Computed values

At the HSE06 ΔSCF on r²SCAN geometries level, an O atom (neighbours Zn at 1.97 Å (which has 4 O), Zn at 1.99 Å (4 O), Zn at 1.99 Å (4 O), In at 2.16 Å (5 O)) in amorphous In-Zn oxide (In:Zn = 1:3) (defect-free, quenched sample 1) (remark: not checked against measurements; a learned potential made the glass) shows a core-level O 1s binding-energy shift (relative to its element's mean in the defect-free film) of 0.50 eV. According to LAK ΔSCF on r²SCAN geometries, an O atom (neighbours Ga at 1.81 Å (which has 4 O), Zn at 2.03 Å (4 O), In at 2.12 Å (4 O); 3.02 Å from the defect) at an O vacancy holding one H (charge +1; as H on metal; the missing O was bonded to 1 In and 2 Ga; nearest metals In at 2.0 Å, Ga at 2.7 Å, Ga at 2.9 Å, Zn at 3.2 Å and Zn at 3.3 Å) in low-density amorphous InGaZnO4 (4.75 g/cm³) (remark: not checked against measurements; a learned potential made the glass; includes a lasting rearrangement of the glass; without the cell's charged background, about 0.2 eV higher per unit of positive charge) has a core-level O 1s binding-energy shift (relative to its element's mean in the defect-free film) of -0.29 eV. At the PBEsol ΔSCF on r²SCAN+rVV10 geometries level, an O atom (in ClMoO2; bonded to Mo, and to Ga of the surface; one of 2 alike) of the adsorbed product of the step MoO2Cl2 → MoO2Cl* + Cl* on clean GaAs(110) (0.74 nm⁻² coverage) (remark: not checked against measurements; the product may have lower forms; less sure, as electrons probably drifted into a level that the hole pulls down) shows a core-level O 1s binding-energy shift (relative to O bonded to Mo in gaseous MoO2Cl2) of -2.40 eV. According to RPBE ΔSCF on r²SCAN+rVV10 geometries, an O atom (in Cl3OW; bonded to W, and to Ru of the surface) of reacted WOCl4 (split into Cl3OW (on Ru) and Cl (on Ru)) on bare Ru(0001) (coverage 0.99 per nm²) (remark: not checked against measurements; other products may be lower) has a core-level O 1s binding-energy shift (relative to O bonded to W in gaseous WOCl4, after adding the adsorbate-free surface's work function) of -3.48 eV. At the RPBE ΔSCF on r²SCAN+rVV10 geometries level, an O atom (bonded to H and C, and to Ti of the surface) of intact adsorbed HCOOH on bare C54-TiSi2(001) (coverage 0.64 per nm²) (remark: not checked against measurements; the thin slab distorts; the surface is metastable, as it has a lower form) shows a core-level O 1s binding-energy shift (relative to O bonded to H and C in gaseous HCOOH, after adding the adsorbate-free surface's work function) of -3.13 eV. At the PBEsol ΔSCF on r²SCAN+rVV10 geometries level, an O atom (bonded to N, and to Mo of the surface) of intact adsorbed N2O on Mo(110) with one threefold-site O atom per two top-layer Mo atoms (2×1 periodicity) (0.89 nm⁻² coverage) (remark: not checked against measurements; at best metastable, as a reacted form is lower) shows a core-level O 1s binding-energy shift (relative to O bonded to N in gaseous N2O, after adding the adsorbate-free surface's work function) of -5.61 eV. At the LAK ΔSCF on r²SCAN geometries level, the O atom (of those within 4 Å) whose 1s level changes most at an O vacancy holding two H (charge 0) in amorphous phase of In-Ga-Zn-O with 2:1:1 cation stoichiometry (remark: not checked against measurements; a learned potential made the glass; some sites include a lasting rearrangement of the glass) shows a core-level O 1s binding-energy shift (relative to its element's mean in the defect-free film, mean over 6 sites) of 0.07 eV, a core-level O 1s binding-energy shift (relative to its element's mean in the defect-free film, lowest of 6 sites) of -0.54 eV, a core-level O 1s binding-energy shift (relative to its element's mean in the defect-free film, highest of 6 sites) of 0.63 eV and a scatter (1σ) of the core-level O 1s binding-energy shift (over 6 sites) of 0.41 eV. At the LAK ΔSCF on r²SCAN geometries level, an O atom (bonded to 3 Hf at 2.03 to 2.23 Å; 2.6 Å from the defect's centre; 4.5 Å into the amorphous HfO2 from the electrode's outer plane) at an O vacancy (4.2 Å into the amorphous HfO2 from the electrode's outer plane) in a stack of TiN(001)/a-HfO2/TiN(001) (+5.2 O/nm²) (remark: atoms' shifts narrowly missed their lab check; one small model of the interface; the stack has a lower, rebuilt form; includes a wider rearrangement of the stack; atoms move off their sites; the defect has rebonded away from its first site) shows a core-level O 1s binding-energy shift (relative to the same atom without the defect) of 1.07 eV.